DFT results

CsAuI4O12 in C2, no. 5, substitutional nitrogen on the oxygen site (N_O) (site 3 of 6), 8.33% N; r2SCAN; total magnetization of the cell: 1 μ_B; max. atomic spin moment m_s: 0.722 μ_B
Cd2SnO4 in Pbam, Ru substituting for Sn, 1 in 4; PBEsol; calculated electronic gap between occupied and empty levels: 0.000 eV
Te2As2Se, sheet; HISS; ionization potential (IP): 5.38 eV
LaFeCN in P4/nmm, no. 129, (100) surface plane, 7.2 Å film; PBEsol; density of states within about 0.2 eV of the Fermi energy: 0.524 states/eV per atom
Cu2GeSSe2 in Cmc2_1, no. 36, (100) surface plane, 11.5 Å film; PET-OMat-S (machine-learned potential); specific surface energy: 0.15 J/m²
Ni2PTe2 in P6_3/mmc, no. 194, 2D slab, 1 layer; r²SCAN+D3(BJ); density of states within about 0.2 eV of the Fermi energy: 0.480 states/eV per atom
Sr2Fe2OSe2F2 in I4/mmm, no. 139; HSEsol; max. atomic spin moment m_s: 3.453 μ_B
D022 niobium trialuminide, substitutional scandium on the aluminum site (Sc_Al) (site 2 of 2), 1 in 27; HSE06 (remark: doubtful: it includes the strain energy of another functional's geometry); substitutional energy: 1.19 eV
Ta4Cr3 in Cmmm, no. 65, substitutional niobium on the tantalum site (Nb_Ta) (15-fold site), 1 in 16; HSE06; substitutional energy: 0.17 eV
aluminum oxide in P2_1/c, no. 14, (010) surface plane, 6.0 Å film; rSCAN; ionization potential (IP): 7.93 eV
Sc4GeS3 in I4/mmm, no. 139, (100) surface plane, 13.1 Å film; PBEsol; specific surface energy: 0.73 J/m²
zinc-blende aluminum arsenide, neutral arsenic vacancy defect (Vac_As), 54-atom cell; HSEsol; max. atomic spin moment m_s: 0.048 μ_B